DFT results

Formula & Symmetry & Functional & Remark & Net moment [μB per atom] \\
\hline
Pd-Cu-Be compound PdCuBe$_{4}$ & F-43m & r²SCAN & - & 0.0 \\
LiSc$_{2}$O$_{3}$ (lithium scandium oxide) & C2/m & r²SCAN & - & 0.0 \\
HgInGaTe4 & P212121 & r²SCAN+rVV10 & - & 0.0 \\
chalcopyrite magnesium silicon diphosphide & - & r²SCAN & - & 0.0 \\
Sb1 Te5 & P2/m & rev-vdW-DF2 & - & 0.0 \\
S1 Sb4 Se1 Te4 & R-3m & r²SCAN+rVV10 & - & 0.0 \\
SnTa$_{2}$MoS$_{6}$ (tin tantalum molybdenum sulfide) & P6$_{3}$22 & PBEsol & - & 0.0 \\
V$_{2}$RuSi (vanadium ruthenium silicide) & Ama2 & r²SCAN & - & 0.0 \\
3R-CuRhO$_{2}$ & - & r²SCAN+U & - & 0.0 \\
TbTeF & R3m & r²SCAN & 4f moments left out & 0.0 \\
Mg7 O24 Si8 & C2/m & r²SCAN & - & 0.0 \\
ScAl7N8 & Cm & r²SCAN & - & 0.0 \\